Calculated properties

- amorphous InGaZnO4 (cooled at 3 K/ps), O atom (bonded to 2 In and 1 Ga; 2.83 Å from the defect) at an O vacancy (charge +2; the missing O was bonded to 1 In and 2 Ga; nearest metals Ga at 2.4 Å, Zn at 2.7 Å, Ga at 2.7 Å, In at 2.8 Å and Zn at 2.8 Å): HSE06 on r²SCAN geometries (remark: such values missed their lab check; a learned potential made the glass) ¹⁷O quadrupole coupling C_Q (eQV_zz/h) 5.70 MHz